First-principles data

Within r2SCAN, Ag2RhF8 in C2/m is found to have a shortest Rh–F distance of 1.89 angstrom and a shortest Ag–F distance of 2.08 angstrom.